Calculated properties

- rhombohedral InTeS2 (space group R-3m, no. 166): r2SCAN+rVV10 V_zz(S) 4.86 ×10²¹ V/m², asymmetry parameter η of the S EFG tensor 0.00, magnitude of C_Q(S) 8.16 MHz, highest S NQR frequency 4.08 MHz